Simulation summary

Rb$_{2}$SrPb$_{2}$S$_{4}$ [No. 12] was studied in r²SCAN+rVV10, where its cell volume per atom equals 31.1 A^3/atom.
WPd$_{6}$Ag [No. 123] was studied in DFT (r2SCAN), where its 11 component of the elastic stiffness tensor in Voigt notation equals 269 GPa, its 12 component of the elastic stiffness tensor in Voigt notation equals 154 GPa, its 13 component of the elastic stiffness tensor in Voigt notation equals 152 GPa, its 33 component of the elastic stiffness tensor in Voigt notation equals 253 GPa, its 44 component of the elastic stiffness tensor in Voigt notation equals 94.0 GPa and its 66 component of the elastic stiffness tensor in Voigt notation equals 104 GPa.